Calculations on CdCl$_6$Cs$_2$Pb [P4/mmm] with DFT-PBE (remark: doubtful: it includes the strain energy of another functional's geometry) yield a heat of formation of -1.54 eV per atom.